{"formula": "PtCu5Zn6", "sg": "Immm", "xc": "HSE", "density of electronic states g(E) within roughly 0.4 eV on either side of the Fermi level [states/eV per atom]": 0.221}
{"formula": "gray tin (Sn)", "xc": "SCAN+rVV10", "density of electronic states g(E) within roughly 0.2 eV on either side of the Fermi level [states/eV per atom]": 0.082}
{"formula": "OsOF3", "sg": "Cmcm", "case": "sheet, 1 layer", "xc": "r2SCAN+D3(BJ)-ATM", "vacuum work function [eV]": 7.92}
{"formula": "tetragonal Pt-Au-Sn compound PtAuSn4", "sg": "P4/mmm", "case": "(101) slab, film thickness 11.4 Å", "xc": "GGA-PBEsol", "theoretical VBM–CBM gap [eV]": 0.00}
{"formula": "monoclinic La-Au compound LaAu6", "sg": "C2/c", "case": "(100) slab, film thickness 7.7 Å", "xc": "GGA-PBEsol", "vacuum work function [eV]": 4.74}
{"formula": "Cu2HfSe3", "sg": "C2/m", "case": "(110) surface, 11.2 Å film", "xc": "GGA-PBEsol", "ionization potential (IP) [eV]": 5.31}
{"formula": "α-PbO2", "sg": "Pbcn", "case": "Cl substitutional on O (Cl_{O}), 1 out of 16", "xc": "r²SCAN", "a [Å]": 5.099, "b [Å]": 6.120, "cell length c [Å]": 5.595, "mean dopant-site bond length (CN = 3) [Å]": 2.579, "change in cell volume per atom [%]": 6.030}
{"formula": "rhombohedral hafnium zirconium vanadium sulfide HfZrVS6", "sg": "R3", "case": "nanosheet, 2-layer", "xc": "r2SCAN+D3(BJ)", "cleavage energy Ecl [J m-2]": 0.39}
{"formula": "tetragonal terbium cobalt boride TbCo2B2", "sg": "I4/mmm", "xc": "r²SCAN", "remark": "not the ground state", "theoretical VBM–CBM gap [eV]": 0.00}
{"formula": "BeZnSe2", "sg": "Pmn21", "case": "(100) surface, 9.5 Å film", "xc": "r2SCAN+rVV10", "ionization potential (IP) [eV]": 6.13}
{"formula": "tetragonal potassium vanadium oxide K3VO4", "sg": "I-42m", "case": "(100) slab, film thickness 11.1 Å", "xc": "r²SCAN", "surface energy per unit area [J m-2]": 0.28}
{"formula": "hexagonal YH3O3", "sg": "P63/m", "case": "(0001) surface, 5.2 Å film", "xc": "GGA-PBEsol", "surface energy per unit area [J m-2]": 0.77}
{"formula": "monoclinic Nb-V compound Nb5V", "sg": "C2/m", "case": "(100) slab, film thickness 4.8 Å", "xc": "r²SCAN", "vacuum work function [eV]": 3.64}
{"formula": "CsVCl6", "sg": "F-43m", "xc": "r2SCAN+SOC", "remark": "doubtful: it includes the strain energy of another functional's geometry", "formation energy from the elements [eV atom⁻¹]": -1.50}
{"formula": "orthorhombic Ba-Mg-Au compound BaMg2Au", "sg": "Cmcm", "case": "(001) slab, film thickness 12.6 Å", "xc": "r²SCAN", "density of electronic states g(E) within roughly 0.2 eV on either side of the Fermi level [states/eV per atom]": 0.585}
{"formula": "cubic Ru-Co-Al compound RuCo2Al", "sg": "Fm-3m", "xc": "PET-OMat-S (machine-learned potential)", "modulus of rigidity (Hill average) [GPa]": 57.25, "isotropic Young's modulus in the Voigt–Reuss–Hill (VRH) scheme [GPa]": 155.8, "single-crystal elastic constant C11 [GPa]": 205.2, "single-crystal elastic constant C12 [GPa]": 177.2, "single-crystal elastic constant C44 [GPa]": 131.2, "Poisson's ratio νH in the Hill approximation": 0.361}